Simulation summary

Within HSE, Ni replacing Rh (Ni_Rh) in a sheet of RhSbS₃ (substituted fraction x = 1/8) is found to have a WF of 5.55 eV.

Ni replacing Li (Ni_Li) in a sheet of LiH₂N (with 12.5% nickel) was studied in HSE, where its geometric thickness (center to center of the outermost atoms) equals 4.518 angstrom and its relative change in area per atom equals 1.695 %.

A neutral F vacancy (2-fold site) in PdHF6 (C2/m) (32-atom cell, from the pure elements) was studied in r²SCAN (remark: doubtful: it includes the strain energy of another functional's geometry), where its ΔEf equals 2.21 eV.

The (010) facet of bowieite (Rh₂S₃) (t_film = 8.9 Å) was studied in HISS, where its E_vac − E_VBM equals 6.42 eV.

Within HISS, neutral antisite Pt on the Mg sublattice (Pt_Mg) in trigonal Mg₃Y₃PtCuAl (P3) (cell size N_atoms = 27) is found to have a DOS near EF (about ±0.4 eV) of 0.550 states/eV per atom.

A sheet of trigonal Sn₂PtSe₆ (P3̄1m) (N = 4 layers) was studied in r2SCAN+rVV10+SOC, where its E_vac − E_VBM equals 6.05 eV.

Within r²SCAN, the (010) facet of monoclinic BaAgCrTe₃ (P2₁/m) (t_film = 8.5 Å) is found to have a maximum site-projected spin moment of 3.390 μB.

Within HSE, the (100) facet of monoclinic Ga₈Al₃ (C2/m) (t_film = 8.5 Å) (remark: doubtful: the cells may differ in a second way, such as a distortion that only some of them made, so their differences needn't come from the stated change) is found to have a WF of 4.34 eV.

Se replacing Sb (Se_Sb) (site 2 of 2) in trigonal In₃AlAs₂Sb₂ (P3m1) (substituted fraction x = 1/8) was studied in GGA-PBEsol (remark: doubtful), where its substitution energy equals -0.50 eV.

The (100) facet of tetragonal CaScSe₂ (P4/nmm) (t_film = 9.9 Å) was studied in vdW-DF-cx, where its WF equals 2.32 eV.

Within GGA-PBEsol, tetragonal Hf₂Au₃ (P4/nmm) is found to have an E_f of -0.61 eV per atom.

Within MS-PBEl, Br substituting for Te in Hf5Te4 (I4/m) (1 in 12) (remark: doubtful: it includes the strain energy of another functional's geometry) is found to have a substitution energy of 1.13 eV.

Within HSE, a neutral O vacancy (site 3 of 4) in Lu2Si2O7 (P41212) (44-atom cell) is found to have a mean outward displacement of first-shell atoms from the defect site of -0.226 angstrom and a largest displacement of a host atom of 0.236 angstrom.

The (100) surface of YPd2Ga (Pnma) (7.3 Å film) was studied in r2SCAN+D3(BJ)-ATM, where its WF equals 4.30 eV.

Within r²SCAN, a neutral vacancy on the Cu sublattice (V_Cu) (site 3 of 3) in tetragonal PtCu₆ (I4/mmm) (35-atom simulation cell, Pt-rich chemical potentials) is found to have a ΔEf of 1.03 eV.

The (112̄0) facet of hexagonal CaPtAs (P6̄m2) (t_film = 6.3 Å) was studied in r²SCAN, where its DOS near EF (about ±0.2 eV) equals 0.730 states/eV per atom.

Within WC, triclinic CaZrSiGeO₇ (P1) (remark: doubtful: it includes the strain energy of another functional's geometry) is found to have an E_f of -2.82 eV per atom.

Within HSE, CrAu3 (I4/mmm) is found to have a DOS near EF (about ±0.4 eV) of 0.202 states/eV per atom and a maximum site-projected spin moment of 4.086 μB.

Within r²SCAN, Zr2Ni3CuGa2 (P3m1) is found to have a DOS near EF (about ±0.2 eV) of 0.422 states/eV per atom.

Bi replacing Se (Bi_Se) (site 2 of 3) in monoclinic Mg₂Pb₅S₄Se₃ (Cm) (substituted fraction x = 1/9) was studied in r²SCAN, where its substitution energy equals 2.90 eV.

Within HSE, monoclinic Lu₄SO₇ (Cm) is found to have a calculated bandgap of 4.69 eV.

The (101̄0) facet of hexagonal La₂Cu₃Si (P6₃/mmc) (t_film = 9.5 Å) was studied in r2SCAN+rVV10, where its DOS near EF (about ±0.2 eV) equals 0.567 states/eV per atom.

tetragonal ZrMnGe₂ (P4/nmm) was studied in r2SCAN+rVV10 (remark: doubtful: it includes the strain energy of another functional's geometry), where its E_f equals -0.57 eV per atom.

trigonal Ni₇Ag₂ (P3̄1m) was studied in rVV10, where its DOS near EF (about ±0.4 eV) equals 1.412 states/eV per atom, its spin polarization near the Fermi level equals -60.48 % and its maximum site-projected spin moment equals 0.601 μB.